TaNb7P8 (P2/m, monoclinic) by MACE-MPA-0 (machine-learned potential) => E_form -0.6 eV per atom
SrCuOTe (Cmcm) by r²SCAN (remark: doubtful: it includes the strain energy of another functional's geometry) => E_form -1.2 eV per atom
Nb2O5 (Cmmm, orthorhombic) by PBEsol (remark: doubtful: it includes the strain energy of another functional's geometry) => E_form -2.7 eV per atom [experiment: Nb2O5 (phase not stated): formation enthalpy = -462.96 kcal/mol (298 K)]
Ni2SSe (P4mm) by r²SCAN (remark: doubtful: it includes the strain energy of another functional's geometry) => E_form -0.3 eV per atom
Pb2TiSnO6 (Amm2, orthorhombic) by PBEsol => E_form -1.9 eV per atom
TiW2NbCo8 (R3m, rhombohedral) by PBEsol => E_form -0.1 eV per atom
Li2Nb3S6Te (Amm2, orthorhombic) by LDA => E_form -1.4 eV per atom
Pb2SeTe (P4/mmm, tetragonal) by LDA (remark: doubtful: it includes the strain energy of another functional's geometry) => E_form -0.4 eV per atom
NaBS2 (Pmc2_1, orthorhombic) by PET-MAD-S 1.6 (machine-learned potential) (remark: doubtful: it includes the strain energy of another functional's geometry) => E_form -0.8 eV per atom
MgZnTe2 (Cm, monoclinic), Cm ordering, 54% unlike pairs by LDA => E_form -0.6 eV per atom
V2W2CN3 (Pmm2, orthorhombic) by PW91 => E_form -0.7 eV per atom
Sb2Se (I4_1/amd, tetragonal) by PBEsol => E_form -0.1 eV per atom
TiTa2IrCo8 (Cm) by LDA (remark: doubtful: it includes the strain energy of another functional's geometry) => E_form -0.3 eV per atom
Nb3MoS5Se3 (Pm, monoclinic) by LAK (remark: doubtful: it includes the strain energy of another functional's geometry) => E_form -1.0 eV per atom
HfSnSi2O8 (I-4m2, tetragonal) by PW91 (remark: doubtful: it includes the strain energy of another functional's geometry) => E_form -2.6 eV per atom
Be3ZnS2Se2 (P3m1) by MACE-MPA-0 (machine-learned potential) => E_form -0.8 eV per atom
TiSiO4 (F-43m, cubic) by LAK (remark: doubtful: it includes the strain energy of another functional's geometry) => E_form -3.1 eV per atom
RbNaGeF6 (P3m1) by SevenNet-l3i5 (machine-learned potential) => E_form -2.7 eV per atom
Ag6InSn (Pmm2, orthorhombic) by PBE => E_form 0.1 eV per atom
IrRhCo2 (P2/m, monoclinic) by MACE-MPA-0 (machine-learned potential) => E_form 0.2 eV per atom
LuIn2GaO6 (P-6m2, hexagonal) by PBE (remark: doubtful) => E_form -2.0 eV per atom
NbSeTe, sheet by LDA (remark: doubtful: it includes the strain energy of another functional's geometry) => E_form -0.6 eV per atom
Ba2In2O5 (Pmm2, orthorhombic) by PBE => E_form -2.1 eV per atom
AuCu2AsS4 (P-42m) by PET-MAD-S 1.6 (machine-learned potential) => E_form -0.1 eV per atom
HfZrCl8 (P2, monoclinic) by PBE (remark: doubtful: it includes the strain energy of another functional's geometry) => E_form -1.9 eV per atom
chalcopyrite CuAlS2 by PET-MAD-S 1.6 (machine-learned potential) => E_form -1.0 eV per atom
Hf4AlN3 (P6_3/mmc, hexagonal) by PET-OMat-S (machine-learned potential) => E_form -1.5 eV per atom
GeSbCl (P3m1, trigonal) by PBEsol => E_form -0.1 eV per atom
Pb2CGe (P3m1, trigonal) by optB86b-vdW => E_form 1.0 eV per atom
In3Cu5O4 (C2, monoclinic) by SevenNet-l3i5 (machine-learned potential) => E_form -0.5 eV per atom
VTi3Si2Ge2 (Pmmm) by rSCAN (remark: doubtful: it includes the strain energy of another functional's geometry) => E_form -0.4 eV per atom
Rb3HgCr2Ge2 (Pmmn, orthorhombic) by PBE => E_form 0.4 eV per atom